DFT results

Formula & Space group & System & Theory & Remark & Result \\
\hline
monoclinic ZrO$_{2}$, space group P21/c, with Sc on 3.12% and Ta on 3.12% of cation sites & - & zero pressure, one Zr$_{30}$ScTaO$_{64}$ SQS & r2SCAN+rVV10 & - & effective coordination number of Sc 6.6; mean bond length of Sc 2.156 Å; effective coordination number of Zr 6.7; mean bond length of Zr 2.141 Å; effective coordination number of Ta 6.6; mean bond length of Ta 2.044 Å \\
H$_{2}$O$_{2}$ + Ga(OH)$_{2}$(SbH$_{2}$)(H$_{2}$O) → H$_{2}$O + Ga(OH)$_{2}$(OSbH$_{2}$)(H$_{2}$O) (in water) & - & 1 molar in pure water, molecules treated as undissociated, explicit solvent omitted & DLPNO-CCSD(T)/CBS//B3LYP-D4 plus ωB97M-V/SMD solvation & checked against only a few measurements & Gibbs energy of reaction at 25 °C -354.1 kJ/mol \\
unsaturated bond on a Ge atom bonded to three other Ge atoms, close to the interface of SiO$_{2}$ on Ge(001) & - & 0.7 Å into the Ge from interface 1, total charge +1, reaction: Ge-H + H in a bond of the channel → bare Ge + H2 & r2SCAN + transition-state theory with a kT/h prefactor & one path at one site in one model; not checked against measurements & log10 of the zero-point-corrected forward rate per second (at 125 °C) 2.6; log10 of the zero-point-corrected forward rate per second (at 400 °C) 7.0; log10 of the zero-point-corrected reverse rate per second (at 125 °C) 4.8; log10 of the zero-point-corrected reverse rate per second (at 400 °C) 8.3 \\
CoSi$_{2}$ & Fm-3m, no. 225 & Ir$_{\mathrm{Si}}$ defect & LAK + defect scattering theory & not checked against measurements & residual resistivity in the dilute limit 26.7 μΩ cm per at.% \\